1. one extra Ba atom in organosilicate glass (SiCOH) with a 1:1 methyl:Si ratio, charge +2, mean over cells: r²SCAN (remark: the glass is a bond-switching model) Bader charge on the barium (Ba) atom before migration 1.70 e, net magnetic moment (spin) before the hop 0 Bohr magnetons, first-neighbor distance of Ba at the starting point of the migration path 2.69 Å, host strain energy at the start of the migration path 1.43 eV
2. an O vacancy near the interface of amorphous HfO2 on amorphous InGa3Zn2O8, 1.0 Å into the amorphous HfO2 from interface 1, at a site bonded to 3 Hf: HSE06 (remark: one site in one model; this method missed its lab check) one third of the trace of the 177Hf hyperfine tensor A, atom with the most spin, charge state +1 298.8 MHz
3. face-centered cubic lead, averaged over orientations, single crystal with fully diffuse surfaces: r2SCAN + a Boltzmann size-effect model (remark: the phonons aren't converged; the lattice has imaginary phonons at 295 K in one or more functionals) thin-film resistivity at 295 K and 5 nm thickness 26.1 μΩ-cm, thin-film resistivity at 295 K and 10 nm thickness 21.9 μΩ-cm, thin-film resistivity at 295 K and 20 nm thickness 19.7 μΩ-cm, thin-film resistivity at 295 K and 50 nm thickness 18.6 μΩ-cm
4. aqueous cleavage of the Si-H bond of Si(SiH3)3-H (a cluster model of silicon) by acid hydrolysis with H3O⁺, 3 further explicit waters, etchant at 1 mol/L, direct path with no adduct: ωB97M-V/SMD//B3LYP-D4 (remark: this method missed its lab check; probably too high, as the hydronium must stay beside the bond) complexation free energy at 25 °C (reactant complex minus separated reactants) 35.7 kJ/mol, ΔG‡ vs. separated reactants (Si–O formation, Si–H cleavage, 3 H transfers, 25 °C) 137.2 kJ/mol, ΔGPC relative to isolated reactants (T = 25 °C) 7.9 kJ/mol
5. monoclinic HfO2 in P21/c, Li on Hf's site, charge -3, no free-carrier scattering, 1e20 defects/cm³, 300 K, relaxation-time approximation: r2SCAN + T-matrix and Boltzmann transport (remark: this method missed its lab check on dopants that give free carriers; the defect's scattering is probably a little low; the host's anharmonic force constants fit less well than usual; rough, as an atom is too loosely held to be harmonic) ν at 50% cumulative κL 2.1 THz, Λph at 50% cumulative κph 30 nm
6. hydroxyl-covered (0001) face of alpha-Al2O3 with 15.3 bridged OH groups/nm², band of the O-H stretch of hydrogen-bonded OH bonded to two Al (one mode per cell) at the reacting site after the step O-HfCl3* + H2O → O-HfCl2(OH)* + HCl (earlier: HfCl4 binds at O-H and loses Cl as HCl), 1.4 nm² cell: r2SCAN+rVV10 (remark: such values missed their lab check in r2SCAN+rVV10; the product may have lower forms; rough for a hydrogen-bonded group) Morse-estimated fundamental ν01 3475 cm⁻¹
7. the gas-phase reaction Ba(NEt2)2 → Ba(NHEt)(NEt2) + C2H4: r2SCAN-D4//PBE0-D3(BJ) (remark: not checked against measurements) ΔH(298 K) of reaction 86.0 kJ/mol
8. B–Ni pair (neutral atoms, isolated), lowest electronic state found, relative to the separate atoms: scalar-relativistic ωB97M-V (remark: not checked against measurements) interatomic potential energy U(r) at r = 0.1 Å 9940.2 eV, interatomic potential energy U(r) at r = 0.125 Å 6924.7 eV, interatomic potential energy U(r) at r = 0.15 Å 5040.2 eV, interatomic potential energy U(r) at r = 0.2 Å 2877.3 eV, interatomic potential energy U(r) at r = 0.25 Å 1763.9 eV, interatomic potential energy U(r) at r = 0.3 Å 1149.6 eV
9. amorphous InGaZnO4 of low density (5.53 g/cm³), Zn atom (bonded to 4 O; 3.35 Å from the defect) at an O vacancy (charge 0; the missing O was bonded to 3 In and 1 Ga; nearest metals In at 2.2 Å, Ga at 2.2 Å, In at 2.4 Å, In at 2.8 Å and In at 3.0 Å): HSE06 on r2SCAN geometries (remark: such values missed their lab check; a learned potential made the glass) ⁶⁷Zn NQCC (C_Q) 22.5 MHz
10. Ni4 cluster on Cu(100), lowest form found, unreacted with the surface: r2SCAN+rVV10 (remark: this method missed its lab check; a larger cell may hold a lower, longer shape) per-atom dissociation energy of the supported cluster into isolated adatoms 0.60 eV, E_(N−1) + E1 − EN (adsorbed clusters and isolated adatom) 1.13 eV, E_f/atom, referenced to the bulk metal 0.82 eV, per-atom atomization energy of the supported cluster, to free atoms and the bare surface 4.02 eV, reaction energy for dissociation into adsorbed fragments of 2 and 2 atoms 1.15 eV
11. electron-impact dissociative attachment of GeBr2 gas forming GeBr and Br⁻: r2SCAN-D4//ωB97X-D3(BJ) (remark: not checked against measurements) thermodynamic threshold (T = 0 K) 0.19 eV
12. gas-phase reaction SiH3(NiPr2) + NH3 → SiH2(NH2)(NiPr2) + H2: transition-state theory on r2SCAN-D4//PBE0-D3(BJ) (remark: not checked against measurements; the barrier from the reactants' complex may be much higher) base-10 logarithm of the per-molecule reaction rate in s⁻¹ at 200 °C and p(co-reactant) = 100 Pa -13.6, base-10 logarithm of the per-molecule reaction rate in s⁻¹ at 300 °C and p(co-reactant) = 100 Pa -10.9, base-10 logarithm of the per-molecule reaction rate in s⁻¹ at 400 °C and p(co-reactant) = 100 Pa -9.0
13. Al(111)/w-Al0.67Sc0.33N(0001)/Al(111) capacitor in short circuit, 8 cation planes thick, ordered alloy with zigzag chains of the rarer cation, fcc Al strained to fit the film, abrupt single-domain model, with 1/3 O added for each outermost cation at its top interface, polarized toward the top interface: r2SCAN+rVV10 (remark: not checked against measurements; an electrode reconstructed; an electrode reconstructed in the reference capacitor) change in conduction band offset at the top electrode relative to the stoichiometric interface -0.36 eV
14. clean C54-TiSi2(001), reaction Ru(tmm)(CO)3 → Ru(CO)3* + tmm* (Ru(tmm)(CO)3 = tricarbonyl(trimethylenemethane)ruthenium) at a full inhibitor layer of bis(dimethylamino)dimethylsilane (bound by SiMe2(NMe2)2 → SiC4H12N* + C2H6N*; 1.3 per nm²), less one molecule per cell,, 1.57 nm² cell: r2SCAN+rVV10 (remark: not checked against measurements; other bonds change too; the slab has a lower form) ΔE, separated reactants → adsorbed products -3.30 eV
15. gaseous Pd(acac), name: (acetylacetonato)palladium: B2GP-PLYP-D3(BJ)//ωB97X-D3(BJ) (remark: not checked against measurements) vertical ionization potential 8.07 eV, adiabatic IE 7.52 eV, VEA 0.73 eV, adiabatic electron affinity (AEA) 0.93 eV, anion VDE 1.57 eV
16. H loss from cyclo[CCCH2CH2CHCHCHCH2]* to the surface, giving cyclo[CCCH2CH2CCHCHCH2]* + H*, on Rh(211): RPBE//rev-vdW-DF2 (remark: not checked against measurements) ΔEr (each adsorbed species calculated separately) 0.66 eV
17. third intermediate in the aqueous cleavage of the Si-C bond of Si(OH)F2-CH2SiH3 (a cluster model of SiC or SiCO) by HF2⁻, 3 further explicit waters, etchant at 1 mol/L, associative path; at this point: adduct: B3LYP-D4/C-PCM r(Si–C_leaving) 1.904 Å
18. surface step RuCl4* + H* ⟶ RuCl3* + HCl* on RuSi(110) with the CsCl structure and mixed Ru/Si termination: optB88-vdW//rev-vdW-DF2 (remark: the same calculation in rev-vdW-DF2 missed its lab check; only an estimate, as no saddle converged) barrier height from the separately adsorbed reactants 1.04 eV
19. hexagonal Zr2NiAs2 in P63/mmc: r²SCAN lattice constant a 3.906 Å, lattice constant c 13.251 Å
20. gas-phase reaction GaEt3(thf) → GaEt3 + THF, thf: tetrahydrofuran: CCSD(T)//PBE0-D3(BJ) bond dissociation enthalpy at 298 K 64.7 kJ/mol
21. gas-phase dissociative ionization e⁻ + W(vinyl)F5 → W(vinyl)F4⁺ + F + 2 e⁻: PBE0-D3(BJ)//ωB97X-D3(BJ) (remark: not checked against measurements) thermodynamic threshold (T = 0 K) 12.30 eV
22. B–Bi pair (neutral atoms, isolated), lowest electronic state found, the interaction energy over the bare nuclei's repulsion: scalar-relativistic r2SCAN (remark: not checked against measurements) screening function Φ(R = 0.5 Å) 0.0594, screening function Φ(R = 0.6 Å) 0.0408, screening function Φ(R = 0.7 Å) 0.0282
23. cubic Li2AgAl in F-43m, r2SCAN structure: r²SCAN product of bulk resistivity and electron mean free path, ρ₀λ, for constant mean free path 8.88 ×10⁻¹⁶ Ω m²
24. monoclinic Hg2AsF6 in C2/m, r2SCAN structure, axes a < c < b: r2SCAN + Boltzmann transport with a constant mean free path (remark: this method missed its lab check; without dispersion, so weakly bound layers or chains may lie too far apart; so anisotropic that a polycrystal's value can lie far from the mean; numerically unsure, as it hardly conducts in one direction) Hall carrier density at 295 K from the absolute value of the average Hall coefficient 0.244 ×10²² cm⁻³
25. amorphous In-Ga-Zn-O (In:Ga:Zn = 1:3:2), In atom (bonded to 6 O at 2.10 to 2.26 Å), defect-free, quenched sample 2: HSE06 on r2SCAN geometries (remark: such values missed their lab check, which had only other elements; a learned potential made the glass) ¹¹⁵In C_Q -164 MHz
26. bixbyite In2O3 in Ia-3, Cr on In's site, on the In site with 6 O neighbours at a mean 2.18 Å, net spin 2 μB at charge +1 and 3 μB at charge 0, in a metastable form at charge +1: HISS (remark: the host also self-traps holes; such barriers missed their lab check, and real ones can be far lower) Marcus barrier height for hole trapping at the defect with charge 0 0.00 eV
27. Al(N(CH3)2)2(Me-amd) adsorbed on Al/Ni-terminated NiAl(110), Me-amd: N,N'-dimethylacetamidinate: optB88-vdW//rev-vdW-DF2 (remark: the same calculation in rev-vdW-DF2 missed its lab check) adsorption energy, with more negative values meaning stronger binding -2.44 eV, formation energy referenced to solid Al and gas-phase CH4, NH3 and H2 3.87 eV
28. non-polar Pbcn phase of HfO2 with 18.8% of the cations replaced by Sb and 4.69% of the O sites vacant for charge compensation, stress-free, one quasi-random Hf26Sb6O61 cell: r2SCAN+rVV10 cell volume per cation 36.20 Å3
29. gas-phase reaction InHCl2 → InHCl + Cl: CCSD(T)//PBE0-D3(BJ) (remark: not checked against measurements) bond dissociation enthalpy at 298 K 378.6 kJ/mol
30. the gas-phase dissociative ionization e⁻ + GaH2(AsH3) → GaH(AsH3)⁺ + H + 2 e⁻: B2GP-PLYP-D3(BJ)//ωB97X-D3(BJ) (remark: not checked against measurements) thermodynamic threshold (T = 0 K) 9.11 eV
31. Si(100)-(2×1), with one H on each dimer atom, reaction Si-H* + Mo(NMe2)4 → Si-Mo(NMe2)3* + HNMe2 (Mo(NMe2)4 = tetrakis(dimethylamido)molybdenum), 1.18 nm² cell, gas at 10 Pa: transition-state theory on r2SCAN+rVV10 (remark: this method missed its lab check on sticking probabilities; a higher saddle may lie on the way; an electron probably moves on adsorption) log10 of the net rate per site in s⁻¹ at 150 °C, ignoring competing reactions -1.7, log10 of the net rate per site in s⁻¹ at 250 °C, ignoring competing reactions -1.6, log10 of the net rate per site in s⁻¹ at 350 °C, ignoring competing reactions -1.5, log10 of the net rate per site in s⁻¹ at 450 °C, ignoring competing reactions -1.4
32. hydroxylated (101) surface of α-cristobalite SiO2, 4.9 OH nm⁻², all single silanols, reaction O-Ru(C5H5)* + H2O + H2O → O-Ru(OH)* + CpH + H2O (co-reactant's ligand exchange; following O-H* + RuCp2 → O-Ru(C5H5)* + CpH; the grafted Ru is bonded to one O and one OH of the surface), 1.63 nm² cell: ωB97M-V//r2SCAN+rVV10 (remark: not checked against measurements) coadsorption energy of the two molecules prior to reaction (negative when bound) -1.61 eV, E(separated products) − E(separated reactants) 2.44 eV, energy of the separated products relative to the separated reactants, at the best site found 2.29 eV